According to r²SCAN, S substituting for Si at the coincidence interface of tetragonal MoSi2(110) with N-terminated TiN(111) (one solute atom per 0.71 nm², matched at 4:9 surface cells, rotated by 0.1°, TiN strained by 0.9% and 0.6%) (remark: not checked against measurements; an idealized interface, with no sites tried inside the TiN; the fracture surfaces are metastable) has an E_seg^FS, substitutional solute from bulk MoSi2 to the MoSi2 fracture surface (negative = bound) of -4.05 eV.

According to r²SCAN, Si substituting for Mo at the metastable form of the coincidence interface of tetragonal MoSi2(110) with O-terminated α-quartz SiO2(0001) (one antisite atom per 1.59 nm², matched at 9:7 surface cells, rotated by 19°, SiO2 strained by 4.4% and 4%) (remark: not checked against measurements; an idealized interface, with no sites tried inside the SiO2; the partner has distorted; the clean interface may be only metastable; the host has moments that may be an artifact; the conductor would break within itself first; the fracture surfaces are metastable; the bare oxygen-rich face may have a lower form) has an antisite segregation energy to the free MoSi2 fracture surface relative to a substitutional site in bulk MoSi2 (negative if bound) of -7.39 eV.